Calculated properties

Formula & Space group & Method & Atomic volume [A^3/atom] \\
\hline
AlCo$_2$Mg$_3$La$_2$ & Cm, #8 & DFT (r2SCAN) & 21.2 \\
Au8In2Sb & C2/m & DFT (r2SCAN) & 20.2 \\
Er$_2$CeK$_2$S$_6$ & C2/m, #12 & r2SCAN+rVV10 & 27.5 \\
Fr$_6$I$_5$Br & C2/m, #12 & r2SCAN+rVV10 & 58.0 \\
In$_5$Pd$_3$Ba & Cmcm, #63 & DFT (r2SCAN) & 24.0 \\
SrCa2YSe4 & P2/m & r2SCAN+rVV10 & 26.1 \\
AuNiO$_2$ & R$\bar{3}$m, #166 & r2SCAN+U & 11.6 \\
Ca2Ge(PO4)2·2H2O & P-1 & DFT (r2SCAN) & 10.6 \\
Bi$_2$Zn$_2$Sr & I4/mmm, #139 & r2SCAN+rVV10 & 26.9 \\
Co$_2$AsTe$_2$ & P6$_3$/mmc, #194 & r2SCAN+rVV10 & 18.9 \\
Al$_8$Zn$_3$Y$_3$ & Immm, #71 & DFT (r2SCAN) & 18.7 \\
YSc2ZnO & P4/mmm & DFT (r2SCAN) & 17.9 \\
Pd$_4$SrNa & F$\bar{4}$3m, #216 & DFT (r2SCAN) & 19.0 \\
Ga$_6$Rh$_5$Co & Immm, #71 & DFT (r2SCAN) & 13.3 \\
AgNaKSb & P2$_1$/m, #11 & r2SCAN+rVV10 & 29.4 \\
Ga$_3$ZrY & Cmcm, #63 & DFT (r2SCAN) & 20.1 \\